Simulation summary

We ran HSE06 on N on O's site next to interstitial H in monoclinic HfO2 in P21/c (on the O site with 3 Hf neighbours at a mean 2.08 Å, net spin 0 μB at charge +2 and 1 μB at charge +1) (remark: a lower electronic state was found; one charge is never the lowest (negative U); such energies were too low in their lab check) and found that its vertical emission energy for radiative electron capture at charge state +2 is 0.18 eV.